## ordered Ta<sub>2.5</sub>Nb<sub>2.5</sub>Mn (space group Pmma), (2+2) SL
MS-PBEl results
remark: doubtful: it includes the strain energy of another functional's geometry
heat of formation: -0.01 eV atom⁻¹

## niobium molybdenum arsenide (NbMoAs<sub>4</sub>) (space group P2/m), (1+1) SL
DFT-PBEsol results
volume: 17.1 Å³ per atom

## MnNiAl<sub>2</sub> intermetallic (space group P4/mmm)
LAK results
average DOS within approximately ±0.4 eV of the Fermi level: 0.471 states/eV per atom
degree of spin polarisation around E<sub>F</sub>: -10.80 %
maximum local spin moment: 3.385 μ_B

## Ti<sub>3</sub>Sn intermetallic (space group Pm-3n)
DFT-HSE06 results
volume: 17.7 Å³ per atom

## AuAl intermetallic (space group P2<sub>1</sub>/m)
DFT-HSE06 results
average DOS within approximately ±0.4 eV of the Fermi level: 0.187 states/eV per atom

## PrNi<sub>2</sub>In intermetallic (space group Pmma)
HISS results
theoretical band gap: 0.00 eV

## MgSnPAs (space group Cc)
SCAN results
remark: doubtful: it includes the strain energy of another functional's geometry
heat of formation: -0.37 eV atom⁻¹

## ordered Ta<sub>0.5</sub>Nb<sub>0.5</sub>S<sub>2</sub> (space group P-6m2), (1+1) SL
rVV10 results
average DOS within approximately ±0.4 eV of the Fermi level: 0.692 states/eV per atom
G<sub>H</sub>: 30.71 GPa
VRH-averaged elastic modulus E: 77.15 GPa
highest Gamma-point phonon wavenumber of the calculated cell: 379.7 1/cm
isotropic Poisson ratio (VRH): 0.256

## ordered Mg<sub>0.5</sub>Zn<sub>0.5</sub>Pd<sub>3</sub>Cu<sub>2</sub> (space group P-3m1), (1+1) SL
DFT-PBEsol results
average DOS within approximately ±0.4 eV of the Fermi level: 0.274 states/eV per atom

## Cr3Ge (space group Pm-3n)
DFT-PBEsol results
average DOS within approximately ±0.4 eV of the Fermi level: 0.752 states/eV per atom

## fluorite-type PtIn<sub>2</sub>
DFT-r2SCAN results
average DOS within approximately ±0.4 eV of the Fermi level: 0.364 states/eV per atom

## tantalum titanium silicide (TaTiSi) (space group P4/mbm), (1+1) SL
DFT-HSE06 results
theoretical band gap: 0.00 eV

## C15 LaOs<sub>2</sub> (space group Fd-3m)
v2-sregTM results
average DOS within approximately ±0.4 eV of the Fermi level: 1.186 states/eV per atom

## L12 Pt3Ag (space group Pm-3m)
LAK results
heat of formation: -0.01 eV atom⁻¹

## gold indium tin antimonide (AuIn<sub>2</sub>Sn<sub>2</sub>Sb) (space group P2/c), (2+2) SL
DFT-r2SCAN results
average DOS within approximately ±0.4 eV of the Fermi level: 0.409 states/eV per atom

## scandium copper silicide (ScCuSi) (space group Pnma)
vdW-DF-cx results
theoretical band gap: 0.00 eV

## Ti<sub>4</sub>ZnRh intermetallic (space group P4/mmm), (1+1) SL
DFT (LDA) results
remark: doubtful: it includes the strain energy of another functional's geometry
heat of formation: -0.39 eV atom⁻¹

## ZrSnSi2O8 (space group P2/c), 2 + 2 superlattice
MACE-MPA-0+D3(BJ) (machine-learned potential) results
heat of formation: -2.79 eV atom⁻¹

## HoOH (space group F-43m)
DFT-PBEsol results
maximum local spin moment: 3.830 μ_B

## MoWSiGe3 (space group Amm2), 1 + 1 superlattice
DFT-r2SCAN results
mean bond length at the Mo site for 10-fold coordination: 2.683 Å

## SiS2, sheet, two layers, parallel, S over a deeper S
r2SCAN+D4 results
electron affinity χ: 4.96 eV

## Ti4Ga2GeC (space group P-3m1), 1 + 1 superlattice
SevenNet-0 (machine-learned potential) results
incompressibility: 125 GPa

## iron chloride (FeCl<sub>2</sub>), two-dimensional crystal
DFT-r2SCAN results
net magnetization: 1.33 μB per atom

## TaZrInGa intermetallic (space group P4mm)
DFT-HSE06 results
volume: 18.9 Å³ per atom